crystal & case & functional & shortest Zr–O bond length [angstrom] & longest Zr–O bond length [angstrom] & Zr–H bond length [angstrom] \\
\hline
clean monoclinic ZrO$_{2}$($\bar{1}$11) surface & surface Zr atom (bonded to 6 O and H; 0.9 Å below the adsorbate-free surface's top heavy atom) beside intact adsorbed SiH2(NEt2)2, coverage 0.75 × 10¹⁴ cm⁻² & r²SCAN+rVV10 & 2.01 & 2.30 & 2.12 \\